DFT results

| Crystal | Symmetry | Case | Functional | Remark | Result |
|---|---|---|---|---|---|
| cubic Ge | #227 | substitutional Cr on the Ge site at a perfect screw dislocation, Burgers vector 1/2⟨110⟩, line along ⟨110⟩, core structure: glide set, reconstructed with a double period, one defect per 16.1 Å of line | HSE06 on r2SCAN geometries | the same calculation in r2SCAN missed its lab check in Si; an electronic state is unsure | E_b to the dislocation (E_b > 0 attractive), E_F − E_VBM = 0.17 eV 1.16 eV; E_b to the dislocation (E_b > 0 attractive), E_F − E_VBM = 0.42 eV 1.35 eV |
| hexagonal SiC | #186 | interstitial C at the core of the basal 90° Shockley partial dislocation with Si core atoms, 4H polytype, Burgers vector 1/3⟨1-100⟩, line along ⟨11-20⟩, glide plane (0001), core structure: glide set, with the single-period reconstruction, one defect per 12.3 Å of line | HSE06 on r2SCAN geometries | the same calculation in r2SCAN missed its lab check in Si; may include the metastable core's own relaxation | dislocation binding energy of the defect with charge 0, positive if attractive 3.84 eV; dislocation binding energy of the defect with charge +1, positive if attractive 3.81 eV; dislocation binding energy of the defect with charge -1, positive if attractive 4.52 eV; dislocation binding energy of the defect with charge -2, positive if attractive 4.77 eV |
| GaAs | F-43m | Cu on Ga's site at the perfect screw dislocation, Burgers vector 1/2⟨110⟩, line along ⟨110⟩, core structure: glide set, reconstructed with a double period, one defect per 16.0 Å of line | r2SCAN | this method missed its lab check in Si | segregation energy from the bulk (charge state -2) to the dislocation core (charge state 0), Fermi level at mid-gap, sign chosen so that positive means attraction 0.56 eV; dislocation binding energy of the defect with charge 0, positive if attractive 1.00 eV; dislocation binding energy of the defect with charge -1, positive if attractive 0.66 eV; dislocation binding energy of the defect with charge -2, positive if attractive 0.42 eV |
| Si | Fd-3m | As on Si's site at the Frank partial of vacancy type, Burgers vector 1/3⟨111⟩, line along ⟨110⟩, fault plane (111), core structure: 5/7 ring, with every atom fourfold, one defect per 15.4 Å of line | r2SCAN | this method missed its lab check | dislocation binding energy of the defect with charge +1, positive if attractive 0.35 eV |
| cubic GaSb | #216 | gallium vacancy in the core of the 90° Ga-core Shockley partial, Burgers vector 1/6⟨112⟩, line along ⟨110⟩, glide plane (111), core structure: glide set, with the double-period reconstruction, one defect per 17.3 Å of line | r2SCAN | this method missed its lab check in Si; includes the potential of a charged line, which depends on the cell | E_b to the dislocation (E_b > 0 attractive), E_F − E_VBM = 0.07 eV 1.23 eV; E_b to the dislocation (E_b > 0 attractive), E_F − E_VBM = 0.37 eV 0.59 eV |
| cubic InP | #216 | H interstitial at the In-core Lomer dislocation, Burgers vector 1/2⟨110⟩, line along ⟨110⟩, glide plane (001), core structure: 5/7 ring, one defect per 16.7 Å of line | r2SCAN | this method missed its lab check in Si; includes the potential of a charged line, which depends on the cell; the crystal between the cell's cores is strongly sheared | dislocation binding energy of the defect with charge +1, positive if attractive 1.19 eV |